{"formula": "Bi3O4I", "sg": "P4/mmm, No. 123", "xc": "DFT (PBEsol)", "E_form [eV atom⁻¹]": -1.26}